formula & symmetry & method & formation energy per atom [eV/atom] \\
\hline
Pb6Sc7Hf8N12 & P-3m1 & DFT-r2SCAN & -1.5 \\
NaCdP & Pnma & DFT-r2SCAN & -0.5 \\
NiHf2S4 & C2/m & DFT-r2SCAN & -1.5 \\
In7AlSb8 & F-43m & r2SCAN+rVV10 & -0.2 \\
Ni5OF8 & C2/m & r2SCAN+U & -2.1 \\
In12Ga11Si2P23 & P3m1 & r2SCANh & -0.4 \\
CaAg2SiO4 & P213 & DFT-HSE06 & -1.7 \\
YPa3N4 & P4/nmm & DFT-PBEsol & -1.8 \\